Computed values

* MoO2Cl2 adsorbed on bare monoclinic WO3(001), coverage 0.92 per nm², intact: HSE06-D3//r2SCAN+rVV10 (remark: not checked against measurements) adsorption energy (negative if bound) -1.00 eV